Computed values

At the r²SCAN, quasi-harmonic to first order level, La2MoO6 in P-3 shows a mean linear thermal expansion coefficient at 300 K from r2SCAN of 13.8 10⁻⁶/K, a mean α_L (r²SCAN, 300–1000 K) of 14.9 10⁻⁶/K, a r2SCAN-calculated mean Grüneisen constant at 300 K of 2.12 and a thermal pressure coefficient αK_T at 300 K calculated with r²SCAN of 5.50 MPa/K.

According to DFT-r2SCAN, AlTi2N3 in R3m has a net spin moment of 0.00 μ_B/atom.

At the DFT-r2SCAN level, hexagonal CaAuAs in P63/mmc shows a net spin moment of 0.00 μ_B/atom.

According to r²SCAN+rVV10, zinc-blende AlSb has a net spin moment of 0.00 μ_B/atom.

According to DFT-r2SCAN, monoclinic ZrRu2O5 in P21/c has a crystal density of 7.07 g/cm3, an energy relative to competing phases of 118 meV atom⁻¹, a cohesive energy per atom of 6.02 eV/atom and a DOS at the Fermi level of 0.21 per eV per atom.

According to DFT-r2SCAN, orthorhombic SrGa2Sn3 in Pnma has a volume per atom of 28.7 Å3/atom.

According to DFT-r2SCAN, trigonal CaRu2O6 in P-31m has a crystal density of 4.93 g/cm3, an energy relative to competing phases of -43 meV atom⁻¹ and a cohesive energy per atom of 5.18 eV/atom.

According to r²SCAN+rVV10, cubic Sc4Ir2Zn3Sn4 in P-43m has an incompressibility of 109 GPa.

According to a learned potential, on a structure that the potential relaxed and DFT didn't, trigonal Pt2ZrSe4 in P-3m1 has a MLIP-relaxed volume (no DFT relaxation) of 21.68 Å3/atom, a MLIP formation energy (MLIP-relaxed structure, no DFT relaxation) of -0.612 eV/atom and a MLIP energy above competing phases (MLIP-relaxed structure, no DFT relaxation) of 253 meV atom⁻¹.

At the DFT-r2SCAN level, Co2IrB in Pnma shows a shear modulus μ of 59 GPa and a Young's modulus of elasticity of 164 GPa.

At the PBEsol+DMFT at 600 K with a fixed double counting level, tetragonal CaCoN in P42/mmc (double counting: fixed, bands: pbesol, kelvin: 600) shows a percentage of magnetic-ion-derived states at the poorer edge of the DMFT gap E_g, reported as 0 if E_g is zero or set by a wide band of 0.00 %.

At the DFT-r2SCAN level, CoPd5Ge3 in Amm2 shows a volume per atom of 14.8 Å3/atom.

At the DFT-r2SCAN level, rhombohedral SnGe5Si in R-3m shows a volume per atom of 22.8 Å3/atom.

According to r²SCAN+U+rVV10, AgVNO5 in P-1 has a net spin moment of 0.00 μ_B/atom.

According to DFT-r2SCAN, KFe4Sb12 in Im-3 has a volume per atom of 23.3 Å3/atom.

At the DFT-r2SCAN level, Sr2CrOsO6 in R-3 shows a ΔH_f of -2.43 eV/atom.

According to DFT-r2SCAN, monoclinic Ag2MnCO2F6 in C2/m has a volume per atom of 13.2 Å3/atom.

At the r²SCAN+rVV10 level, La2WO5(O2) in C2/c shows a net spin moment of 0.00 μ_B/atom.

At the r²SCAN+rVV10 level, triclinic FeIn2Se3S in P1 shows a net spin moment of 0.00 μ_B/atom.

According to r²SCAN+DMFT at 600 K with a fixed double counting, paramagnetic, rhombohedral Y2Fe3Ru in R-3m (double counting: fixed, bands: r2scan, kelvin: 600) has a DMFT gap in the paramagnetic phase of 0.0 eV, a maximum single-axis long-lived local moment of the paramagnetic phase from DMFT of 1.13 μ_B and a largest equal-time local moment ⟨m_z²⟩^(1/2) from dynamical mean-field theory (DMFT) of 2.08 μ_B.

According to DFT-r2SCAN, monoclinic RuB3 in P21/m has a volume per atom of 8.4 Å3/atom.

According to r²SCAN+rVV10, Bi2GeSe5 in P21/c has a volume per atom of 30.0 Å3/atom.

According to DFT-r2SCAN, Ni2Pd3 in P-3m1 has an incompressibility of 181 GPa.

According to PBEsol+DMFT at 600 K, paramagnetic, MnHfTi4N5 in P4/nmm (double counting: following, bands: pbesol, kelvin: 600) has a DMFT gap in the paramagnetic phase of 0.0 eV.

According to r²SCAN+rVV10, SrLa3SbSe4 in R3 has a crystal density of 5.96 g/cm3, an energy relative to competing phases of 66 meV atom⁻¹ and a cohesive energy per atom of 5.26 eV/atom.

According to DFT-r2SCAN, orthorhombic YTiN in Cmcm has a volume per atom of 16.2 Å3/atom.

According to DFT-r2SCAN, HgSiI2F6 in P-1 has a volume per atom of 18.4 Å3/atom.

At the DFT-r2SCAN level, hexagonal Mg3N2 in P63/mmc (nonmagnetic calculation) shows a volume per atom of 12.5 Å3/atom.

According to r²SCAN+rVV10, orthorhombic CoGaSe3 in Cmc21 has a ΔH_f of -0.48 eV/atom.

According to DFT-r2SCAN, alpha-N in Pa-3 (nonmagnetic calculation) has a volume per atom of 24.1 Å3/atom.

At the AFQMC on cohesion (against r²SCAN) level, tetragonal Li4CaSeI4 in I4/mmm shows an AFQMC correction to the cohesive energy of 0.11 eV/atom.

At the r²SCAN+U+rVV10 level, NiIrCl5 in Fddd shows a volume per atom of 21.4 Å3/atom.